Simulation summary

Compound	Symmetry	System	Functional	Calculated smallest direct gap [eV]
YIn$_2$N$_3$	P$\bar{3}$m1	same cell size and shape as YSc$_2$N$_3$	HSEsol	2.206